DFT results

- Al2RhIr (Cmme): BEEF-vdW formation energy per atom -0.74 eV per atom
- Sn2O3 (R-3): DFT (r2SCAN) formation energy per atom -1.62 eV per atom